DFT results

| compound | symmetry | theory | remark | formation energy [eV per atom] |
|---|---|---|---|---|
| Ta2NbMoC4 | C2/m, monoclinic | PBEsol | - | -0.49 |
| AlHf2TaO8 | I-4, tetragonal | SCAN | doubtful: it includes the strain energy of another functional's geometry | -3.54 |
| CoNi2GeSi2 | Pm, monoclinic | vdW-DF-cx | - | -0.38 |
| NbMo | R-3m, rhombohedral | WC | - | 0.26 |
| Ga2CS | P3m1, trigonal | PBE | - | -0.03 |
| W5Co3Pt2 | P4/mmm | PBEsol | doubtful: it includes the strain energy of another functional's geometry | -0.07 |
| BaAl2HfO6 | P4/mmm, tetragonal | PBEsol | doubtful: it includes the strain energy of another functional's geometry | -2.91 |
| Fe2PtNi | P2/m, monoclinic | RPBE | doubtful: it includes the strain energy of another functional's geometry | -0.10 |
| YSc2InN4 | P1, triclinic | PET-OMat-S (machine-learned potential) | - | -1.32 |
| TaWO4 | Cmmm, orthorhombic | PBE | doubtful: it includes the strain energy of another functional's geometry | -2.20 |
| As2SiO5 | Cmc2_1, orthorhombic | PBE | - | -1.65 |
| NbMo3Te8 | Pm | PET-OMat-S (machine-learned potential) | doubtful: it includes the strain energy of another functional's geometry | -0.28 |
| AgGaSeTe | P4mm | LDA | - | 0.07 |
| Cd3O2Se | P-3m1, trigonal | r2SCAN | - | -0.92 |
| HfSiC2 | P63mc | PBE | - | -0.09 |
| BaPbZr2O6 | P4/mmm, tetragonal | MS2 | doubtful: it includes the strain energy of another functional's geometry | -2.94 |
| HfTiRuN3 | P3m1, trigonal | PET-OMAD-S (machine-learned potential) | - | -1.16 |
| GeSi2N4 | P2_1/m, monoclinic | LDA | - | -1.04 |
| ordered Cd0.25Zn0.75O | P3m1, trigonal | PBE | - | -1.30 |
| NbNiGe2Si2 | C2, monoclinic | PET-OMat-S (machine-learned potential) | - | -0.04 |
| NbPt2Al3 | Pmc2_1, orthorhombic | LDA | - | -0.67 |
| BAlPSb | P3m1 | LDA | - | -0.09 |
| ordered Sn0.125Ge0.875O | Cm, monoclinic | rVV10 | - | -1.30 |
| MnCoNiPb | F-43m, cubic | PBE | - | 0.22 |